a shorted capacitor of wurtzite Al0.67Sc0.33N (0001) between Mo(110) electrodes, 8 cation planes thick, ordered alloy with zigzag chains of the rarer cation, bcc Mo strained to fit the film, single domain, with Mg in place of all the outermost cations at its top interface, polarized away from the top interface, planes counted from the interface that the polarization points away from by r2SCAN+rVV10 (remark: not checked against measurements) => mean cation Bader charge in cation plane 1 1.67 e, mean cation Bader charge in cation plane 2 2.23 e, mean cation Bader charge in cation plane 3 2.24 e, mean cation Bader charge in cation plane 4 2.24 e, mean cation Bader charge in cation plane 5 2.24 e, mean cation Bader charge in cation plane 6 2.24 e
surface step Zr(CH3)Cl3* + H* → ZrCl3* + CH4* on the Al-terminated (110) surface of D0_23 ZrAl3 by rev-vdW-DF2 (remark: this method puts whole depositions too far uphill) => reaction energy (each species adsorbed separately) 0.36 eV
a single Al adatom on Mg(0001) by transition-state theory on r2SCAN+rVV10 (remark: this method missed its lab check on barriers; only a scale, as the barrier is under 3 kT) => rate per path of hopping in the easiest direction (25 °C) 1.1e+12 s⁻¹, rate per path of hopping in the easiest direction (100 °C) 1.3e+12 s⁻¹, rate per path of hopping in the easiest direction (250 °C) 1.5e+12 s⁻¹, rate per path of hopping in the easiest direction (400 °C) 1.7e+12 s⁻¹
C (Fd-3m), interstitial carbon paired with a substitutional arsenic dopant (C_{i}–As_{C}), lowest-energy configuration for each charge state by HSE (remark: the spin is unsure) => change in formation energy at a hydrostatic volume change of -1.5% (charge +1, Fermi level at the valence band top) 936 meV, change in formation energy at a hydrostatic volume change of +1.5% (charge +1, Fermi level at the valence band top) -911 meV, change in formation energy at -2% biaxial strain in the (001) plane in the most favourable orientation (charge +1, Fermi level at the valence band top) 1589 meV, change in formation energy at +2% biaxial strain in the (001) plane in the most favourable orientation (charge +1, Fermi level at the valence band top) -2299 meV, change in formation energy at -1% strain under uniaxial stress along [110] in the most favourable orientation (charge +1, Fermi level at the valence band top) 380 meV, change in formation energy at +1% strain under uniaxial stress along [110] in the most favourable orientation (charge +1, Fermi level at the valence band top) -612 meV
silicon vacancy close to the Si(001)/Si2N2O interface, depth 5.2 Å in Si (interface 1), site coordinated by 4 Si by HSE (remark: one site in one model; one charge is only metastable; a nearby site is lower; a lower state of another sort isn't counted; this method missed its lab check) => vertical level above valence band of Si (charge -1 to -2) 1.49 eV, relaxation energy after the vertical transition (charge -1 to -2) 0.34 eV, vertical level above valence band of Si (charge -2 to -1) 0.81 eV, relaxation energy after the vertical transition (charge -2 to -1) 0.33 eV, mass-weighted displacement ΔQ between the charge states (-1/-2) 4.9 amu^½ Å
Ni2Si (Pnma), Fe migration by the vacancy mechanism, on Ni's site, paired with a vacancy of Ni, axes b < a < c by r²SCAN => Bader charge of Fe (at the transition state) -0.05 e, magnetic moment of Fe (at the transition state) 1.78 μB, relaxation volume (at the transition state) -1.0 Å³, shortest Fe-Si distance (at the transition state) 2.29 Å, shortest Fe-Ni distance (at the transition state) 2.57 Å
homogeneous gas-phase silylation step RuCl4 + SiHCl3 → Ru(SiCl3)Cl3 + HCl by ωB97X-D3(BJ) (remark: a ground state's spin is unsure) => reaction entropy at 298 K and 1 bar -24.0 J/(mol K), zero-point contribution to the reaction enthalpy -4.7 kJ/mol
F-covered anatase TiO2(101) surface with 5.2 nm⁻² terminal and 5.2 nm⁻² bridging F, surface Ti atom (bonded to 2 F and 4 O, and to N of the adsorbate; 1.3 Å below the adsorbate-free surface's top heavy atom) beside intact adsorbed pyridine, θ = 0.86 nm⁻² by r2SCAN ΔSCF on r2SCAN+rVV10 geometries (remark: its lab check passed, but had no case like this; less sure, as electrons probably drifted into a level that the hole pulls down; less sure for a transition metal in a compound) => core-level Ti 2p3/2 binding-energy shift (relative to the substrate's own line) 0.53 eV, final-state (screening) part of the Ti 2p3/2 shift (relative to the substrate's own line) 0.18 eV
SiMe3(NMe2) adsorbed on bare β-Si3N4(10-10), non-dissociative adsorption, θ = 0.76 nm⁻² by r2SCAN+rVV10 (remark: a bond of the surface opens) => deformation energy of the surface 0.68 eV, deformation energy of the adsorbate 0.50 eV, interaction energy of the deformed adsorbate and surface -4.25 eV, nonlocal dispersion term of the adsorption energy -0.53 eV
atomic P on the Si/Ti-terminated TiSi(210) surface, axes b < c < a, 1.0 P atoms/nm², most stable site by r2SCAN+rVV10 on rescaled rev-vdW-DF2 geometries (remark: the same calculation in rev-vdW-DF2 missed its lab check on pure metals) => adsorption energy (P taken from gaseous PH3 minus 3/2 H2, negative if exothermic) -0.99 eV
Cu(dmap) adsorbed on Al-terminated θ-CuAl2(001) precovered with 10.9 O per nm², 1.83 nm² cell, dmap: 1-dimethylamino-2-propoxide by RPBE//rev-vdW-DF2 (remark: the same calculation in rev-vdW-DF2 missed its lab check on clean surfaces; the surface itself rearranges; the layer rearranges into a lower form than its reference; the clean surface's cell may differ in width; it binds differently on the clean surface) => change in adsorption energy from the clean surface (positive if weaker) 0.01 eV
Ga-Zn-O in the amorphous phase (Ga:Zn at. ratio 5:1), Zn atom (bonded to 5 O at 1.91 to 2.23 Å), quenched, defect-free, sample ID 7 by LAK on r2SCAN geometries (remark: such values missed their lab check; a learned potential made the glass) => quadrupole coupling C_Q of ⁶⁷Zn 36.3 MHz
amorphous oxide with a metal composition of In:Ga:Zn = 3:2:1, O atom (neighbours Ga at 1.86 Å (which has 4 O), In at 2.14 Å (5 O), In at 2.17 Å (5 O); 2.06 Å from the defect) at an O vacancy (charge +2; the missing O was bonded to 3 In; nearest metals In at 2.0 Å, In at 2.3 Å, In at 2.4 Å, Ga at 3.1 Å and Ga at 3.4 Å) by r2SCAN with a full core hole (remark: such values missed their lab check; a learned potential made the glass) => shift of the onset of the O K-edge absorption (relative to the same atom without the defect) -0.22 eV, shift of the centroid of the O K-edge absorption (relative to the same atom without the defect) 0.13 eV
TS2 (Zr(OH)3-OZr(OH)3 + H3PO4, Zr–O cleavage, ZrO2 cluster model, aq.), no further explicit waters, etchant at 1 mol/L, a path on which the metal first binds the new group; at this point: H transfer by ωB97M-V/SMD//B3LYP-D4 => Zr-O Wiberg bond order (bond to the leaving group) 0.90, intrinsic atomic orbital charge on the central Zr 1.81 e, intrinsic atomic orbital charge on the leaving O -0.80 e
ZrC (Fm-3m), F at a vacancy trap on the Zr sublattice, F coordinated by 5 Zr and 2 C, host C displaced from the lattice sites by r²SCAN (remark: rough, from a coarse k-mesh) => relaxation volume 3.4 Å³
bare θ-TaN(0001), ending in Ta, ordered monolayer of the phosphonic acid C12H27O3P (R-PO(OH)2 → RPO3H* + ½ H2, R = dodecyl) by optB88-vdW on rev-vdW-DF2 geometries (remark: this kind of calculation missed its lab check; at one density or more, a head's P has sunk onto the metal, so it's no plain phosphonate; at one density or more, a packing with broken molecules is lower, so the layer may not last; at one density or more, a proton has passed between the heads, so the equation gives their average form; at one density or more, a packing that reacted further is lower, so the layer may not last) => packing density with the lowest energy per molecule (out of 3.36, 3.84 and 4.48) 3.84 molecules/nm²
ordered InAs0.25P0.75 (P-43m), lithium interstitial defect (Li_{i}), alloy with an ordered atomic arrangement by DD-RSH-CAM + a hydrogenic model with r2SCAN's band mass (remark: a lower state may be missing; this method missed its lab check) => transition level above valence band (+1/0) 1.18 eV, transition level below conduction band (+1/0) 0.00 eV
ZrSSe on PtSe2 with the S plane at the interface (S-Zr-Se upward), AbC AbC stacking, bottom-up stacking notation, uppercase anions, strained into a commensurate 1×1 cell by r2SCAN+rVV10 (remark: not checked against measurements) => valence band maximum relative to the vacuum above (at 0.21 of the way from Γ to K) -5.968 eV, share of the valence band maximum on layer 1 from the bottom 85 %, share of the valence band maximum on layer 2 from the bottom 15 %, conduction band minimum relative to the vacuum above (at M) -5.244 eV, share of the conduction band minimum on layer 1 from the bottom 2 %, share of the conduction band minimum on layer 2 from the bottom 98 %
MgZnO2 in space group Pmc2₁ doped to 1.3×10²¹ cm⁻³ with Sb on the Zn sublattice (6.25% of sites), ordered alloy, periodic neutral dopants, undoped r2SCAN lattice, site symmetry m, no SOC by TASK on r2SCAN geometries (remark: the same calculation in HSE06 missed its lab check; another form is close in energy, and other methods may prefer it; dopant states pin the Fermi level, so the carrier count is an estimate) => calculated change in the band gap on doping (between the host-like band edges) 0.241 eV
In-Ga-O in the amorphous phase (In:Ga at. ratio 3:1), In atom (bonded to 6 O at 2.11 to 2.25 Å), quenched, defect-free, sample ID 6 by r2SCAN with semicore states (remark: such values missed their lab check, which had only other elements; a learned potential made the glass) => quadrupole coupling C_Q of ¹¹⁵In 153 MHz
the product complex of the gas-phase abstraction Al(CH3CH(CH3)O)(CH3)2 + NH2 → Al(CH3C(CH3)O)(CH3)2 + NH3, doublet by ωB97X-D3(BJ) => C-H distance (bond that the reaction breaks) 2.47 Å, C-H Mayer bond order (bond that the reaction breaks) 0.08, N-H distance (bond that the reaction forms) 1.02 Å, N-H Mayer bond order (bond that the reaction forms) 0.93
adsorbed Mn monomer at a type-B step (triangular microfacet) on Al(111) by RPBE (remark: the same calculation in r2SCAN+rVV10 missed its lab check on barriers; the adatom is metastable, as it's lower once it enters or rearranges the surface; it may sink or react before it hops) => hopping barrier on the upper terrace 0.072 eV, hopping barrier along the step's foot 0.426 eV, barrier for descending the step by a hop, from its upper edge 0.294 eV, Ehrlich-Schwoebel barrier by a hop (descent saddle less terrace saddle) 0.239 eV, barrier for descending the step by exchange, from its upper edge 0.008 eV, Ehrlich-Schwoebel barrier by exchange (descent saddle less terrace saddle) -0.046 eV
non-crystalline Ga2O3, O atom (bonded to 3 Ga; 3.22 Å from the defect) at an O vacancy holding one H (charge -1; as H on metal; the missing O was bonded to 3 Ga; nearest metals Ga at 1.7 Å, Ga at 1.7 Å, Ga at 2.0 Å, Ga at 3.3 Å and Ga at 3.3 Å) by r²SCAN (remark: such values missed their lab check; a learned potential made the glass; metals trap two of the electrons) => quadrupole coupling C_Q of ¹⁷O 4.02 MHz, field-gradient asymmetry η 0.67
gaseous Ge(tBu)Cl3, name: (tert-butyl)trichlorogermane by binary-encounter-Bethe (BEB) theory on G0W0 levels//ωB97X-D3(BJ) (remark: not checked against measurements) => electron energy at the peak of the ionization cross section 70 eV